At the r²SCAN level, orthorhombic KAg3Au2 (Cmmm, No. 65) shows a D_calc of 9.73 g/cm3, an atomisation energy per atom of 2.85 eV atom⁻¹ and a N(E_F) of 0.248 per eV per atom.

According to r2SCAN+rVV10, cubic NaMg4Ag3Sb4 (P-43m, No. 215) has a bulk modulus of 55 GPa.

According to r²SCAN, trigonal NaSr2C6S2 (P3m1, No. 156) has a D_calc of 3.04 g/cm3, an energy relative to competing phases of 25 meV atom⁻¹, an atomisation energy per atom of 5.98 eV atom⁻¹ and a N(E_F) of 0.14 per eV per atom.

At the r²SCAN level, orthorhombic NaRhGeO4 (Pmmn, No. 59) shows a BTE-calculated LTC along the a axis at 300 K using r2SCAN of 2.17 W/(m·K), a b-axis κ_l at T = 300 K obtained by solving the BTE with the r²SCAN functional of 13.90 W/(m·K), a κ_ph ∥ c (300 K, BTE, r2SCAN) of 15.56 W/(m·K), a phonon mean free path at 50% cumulative lattice thermal conductivity at 300 K (BTE, r2SCAN) of 23.3 nm, a directionally averaged lattice thermal conductivity κ_l at 300 K for a monoisotopic composition (Peierls–Boltzmann equation, r2SCAN) of 10.83 W/(m·K) and a proportion of heat-carrying phonon scattering due to four-phonon interactions in an r2SCAN BTE calculation at 300 K of 12.6 %.

At the r2SCAN+U level, orthorhombic AlV3O6F2 (Pmma, No. 51) shows an E_f of -2.83 eV atom⁻¹.

According to r²SCAN, Li7CN2 (P4/mmm) has an E_f of -0.31 eV atom⁻¹.

At the HSE06 level, cubic Li2CaSi (Fm-3m, No. 225) shows a calculated band-gap energy of 0.32 eV.

At the r²SCAN level, tetragonal ZnMn4N5 (I4/m, No. 87) shows an E_f of -0.44 eV atom⁻¹.

At the r²SCAN level, a (11-20)-oriented rhombohedral ordered Hg0.5Cd0.5Te surface (R3m, No. 160) shows an E_vac − E_VBM of 5.27 eV.

At the r2SCANh level, orthorhombic Tl2CdTe2 (Ibam, No. 72) (remark: without LO-TO splitting) shows a highest Γ-point phonon frequency of 151 cm-1.

According to r²SCAN, Ti2Nb (P-3m1) has an E_f of 0.06 eV atom⁻¹.

According to PBEsol, rhombohedral Zr2B2C (R-3m, No. 166) has a mean atomic volume of 11.2 Å³ per atom.